DFT results

Within PBE, Nb2SSe3 (P-6m2) (remark: doubtful) is found to have an average DOS within approximately ±0.4 eV of the Fermi level of 0.713 states/eV per atom.